{"formula": "Ir5Cr2V", "sg": "Immm, No. 71", "xc": "r2SCAN", "ρ × λ (worst axis) [×10⁻¹⁶ Ω m²]": 9.93, "degree of spin polarization of the current [%]": -17}
{"formula": "Pt5VGe", "sg": "P4/mmm, No. 123", "xc": "r2SCAN", "ρ × λ (worst axis) [×10⁻¹⁶ Ω m²]": 48.1, "degree of spin polarization of the current [%]": 12}
{"formula": "TiCrBa2Se6", "sg": "P-3m1, No. 164", "xc": "r2SCAN+rVV10", "ρ × λ (worst axis) [×10⁻¹⁶ Ω m²]": 50.6}
{"formula": "FeMo2B2", "sg": "P4/mbm, No. 127", "xc": "r2SCAN", "ρ × λ (worst axis) [×10⁻¹⁶ Ω m²]": 14.0}